Calculated properties

HSE run on Ti5Pt3 [P-4m2], Co substituting for Pt (12-fold site), 1 in 12 finished: density of states within about 0.4 eV of the Fermi level = 0.503 states/eV per atom
r2SCAN+rVV10 run on La3Fe2N3P2 [I4/mmm] finished: computed band gap = 0.00 eV
r²SCAN run on ZnNb4C2P [P-6m2], substitutional gold impurity at the zinc site, 1 in 4 finished: substitution energy = -0.18 eV
r2SCAN+D3(BJ) run on intermetallic Au3Cu13 [Amm2], neutral boron at an interstitial site, 32-atom cell finished: density of states within about 0.4 eV of the Fermi level = 0.279 states/eV per atom
r²SCAN run on copper hafnium sulfide Cu2HfS3 [P21/m], (100) slab, 12.1 Å film finished: computed band gap = 0.73 eV
MGGAC run on La4As2SbBi [P2/m], neutral lanthanum vacancy (next to 3 As, 2 Bi and 1 Sb), 32-atom cell finished: density of states within about 0.4 eV of the Fermi level = 0.313 states/eV per atom
HLE16 run on stannite InZn2CuS4(100) slab, 8.1 Å film finished: ionization potential = 6.33 eV
mBEEF run on indium gallium aluminum nitride InGa2Al4N7 [R3m], neutral nitrogen vacancy (site 4 of 7), 42-atom cell, from the pure elements (remark: doubtful: it includes the strain energy of another functional's geometry) finished: formation energy = 4.94 eV
HSE run on intermetallic Hf2AgCu [P4mm] (remark: doubtful: it includes the strain energy of another functional's geometry) finished: formation energy = -0.11 eV/atom
GGA-PBEsol run on Al4GaAs2Sb3 [P1], neutral antimony vacancy (next to 4 Al), 40-atom cell, from the pure elements finished: formation energy = 3.15 eV
r2SCAN+SOC run on SrAuSbSe3 [P21/m], Na substituting for Sr, 1 in 4 finished: density of states within about 0.4 eV of the Fermi level = 0.140 states/eV per atom
r2SCAN+SOC run on tungsten titanium tin sulfide WTiSn2S8 [C2/m], neutral sulfur on the tin site, 24-atom cell, from the pure elements (remark: doubtful: it includes the strain energy of another functional's geometry) finished: formation energy = 2.65 eV
r²SCAN run on Ta4Mg2Se3S5 [Pm] finished: mean distance from S to its 4 nearest neighbours = 2.493 Å, mean distance from Se to its 4 nearest neighbours = 2.640 Å
r²SCAN run on intermetallic Pd5Ag [P4/mmm] finished: density of states within about 0.4 eV of the Fermi level = 1.323 states/eV per atom
DFT-LDA run on TiHfSSe3, neutral sulfur vacancy in a sheet, 36-atom cell finished: work function = 5.44 eV
PET-OMAD-S (machine-learned potential) run on barium calcium arsenide BaCaAs2 [P-6m2], (11-20) slab, 11.8 Å film finished: surface energy = 0.70 J/m2